Calculated properties

compound, symmetry, theory, direct optical absorption onset E_onset at 1 μm⁻¹ [eV], calculated E_onset − Eg [eV], direct optical absorption onset E_onset at 10 μm⁻¹ [eV], direct optical absorption coefficient α at λ = 589 nm [per μm], η_max of an ideal 0.5 μm thick solar cell (direct transitions only) [%]
Ba7 Br2 H12, P6̄, r2SCAN shifted to the HSE06 gap, 4.45, 0.06, 4.85, 0.00, 0.0
Cs₃BiCl₆ (cesium hexachlorobismuthate(III)), C2/c, r2SCAN shifted to the HSE06 gap with spin–orbit coupling, 3.78, 0.06, 3.88, 0.00, 0.4
C₁₇H₂₀O₂, P1̄, r2SCAN+rVV10 shifted to the HSE06 gap, 3.81, 0.01, 3.87, 0.00, 0.2
O6 Pu1 Th2, P3̄m1, r2SCAN shifted to the HSE06 gap, 3.30, 0.26, 3.75, 0.00, 1.3
Ba1 O16 Ta6, Amm2, r2SCAN shifted to the HSE06 gap, 4.54, 0.81, 4.78, 0.00, 0.0
F8 Sn2 Zr1, C2/m, r2SCAN+rVV10 shifted to the HSE06 gap, 5.11, 0.06, 5.22, 0.00, 0.0
CsRbNa2I4, P2/m, r2SCAN shifted to the HSE06 gap with spin–orbit coupling, 4.39, 0.04, 5.39, 0.00, 0.0
C₁₉H₁₃N₅O₂, Cc, r2SCAN+rVV10 shifted to the HSE06 gap, 4.55, 0.02, 4.64, 0.00, 0.0
Ba1 Hf1 Li2 S4, I4̄2m, r2SCAN shifted to the HSE06 gap, 4.32, 0.45, 4.49, 0.00, 0.0
K3(B12H12)Cl, R-3m, r2SCAN shifted to the HSE06 gap, 6.66, 0.19, 7.39, 0.00, 0.0
C₂₁H₁₅FO₂, P2₁, r2SCAN+rVV10 shifted to the HSE06 gap, 3.90, 0.02, 3.94, 0.00, 0.1
C₃₂H₄₀N₂O₄, P1, r2SCAN+rVV10 shifted to the HSE06 gap, 3.86, 0.01, 3.86, 0.00, 0.1
NaLi2TaO4, I-42m, r2SCAN shifted to the HSE06 gap, 7.33, 0.81, 7.48, 0.00, 0.0
F6 Ni2 Pd1, P3̄1m, r2SCAN+U shifted to the HSE06 gap, 4.21, 0.47, 5.15, 0.00, 0.0
GeO₂ (germanium dioxide), C2/m, r2SCAN shifted to the HSE06 gap, 4.91, 0.64, 6.16, 0.00, 0.0
RbBe2PuF8, R32, r2SCAN shifted to the HSE06 gap, 3.95, 0.20, 7.36, 0.00, 0.1